Computed values

Q: What does transition-state theory on ωB97M-V//r2SCAN+rVV10 give for Mo(CO)6 adsorbed on a full inhibitor layer of methanesulfonic acid (bound by MeSO3H + OH* → CH3SO3* + H2O; 3.6 per nm²), less one molecule per cell, on amorphous Al2O3 with 7.2 OH per nm² (1.11 nm² cell) (remark: not checked against measurements; one patch of a glass that a learned potential made; the slab has a lower form; with estimated vibrations)?
A: The Arrhenius Ea for molecular desorption at 250 °C is 0.72 eV, the decadic logarithm of the molecular desorption rate constant in s⁻¹ at 150 °C is 7.8, the decadic logarithm of the molecular desorption rate constant in s⁻¹ at 250 °C is 9.5 and the decadic logarithm of the molecular desorption rate constant in s⁻¹ at 350 °C is 10.6.

Task: estimate the r2SCAN + Landauer transport result for hcp Ru asymmetric 86° GB (8 -9 1 5)/(4 -3 -1 -15) with interstitial O (number 2 of 143 candidate sites, most stable first, ranked by a machine-learned force field, solute areal density 0.97 nm⁻²) (remark: this method missed its lab check on pure metals' clean boundaries).
Answer: ΔγGB (specific resistance change from the clean GB) 0.032 fΩ m², specific resistance (resistance × area) 0.846 fΩ m², average reflection probability R for electrons incident from the (8 -9 1 5) grain 55.2 %, average reflection probability R for electrons incident from the (4 -3 -1 -15) grain 61.0 % and Landauer conductance per unit area 0.6871 ×10¹⁵ S/m²